Computed values

gas-phase dissociative electron attachment e⁻ + WEtF5 → WF5⁻ + C2H5 / PBE0-D3(BJ)//ωB97X-D3(BJ) (remark: not checked against measurements) / 0 K thermochemical limit for the reaction -0.34 eV
gas-phase dissociative ionization e⁻ + InMe2Cl → InMe2 + Cl⁺ + 2 e⁻ / CCSD(T)//ωB97X-D3(BJ) (remark: not checked against measurements) / 0 K thermochemical limit for the reaction 17.22 eV
electron-induced heterolytic cleavage AsF5 → AsF4⁺ + F⁻ in the gas phase / PBE0-D3(BJ)//ωB97X-D3(BJ) (remark: not checked against measurements) / 0 K thermochemical limit for the reaction 10.42 eV
gas-phase ion-pair formation e⁻ + Fe(CO)3(NMe3) → Fe(CO)2(NMe3)⁻ + CO⁺ + e⁻ / r²SCAN-D4//ωB97X-D3(BJ) (remark: not checked against measurements; a ground state's spin is unsure) / 0 K thermochemical limit for the reaction 15.34 eV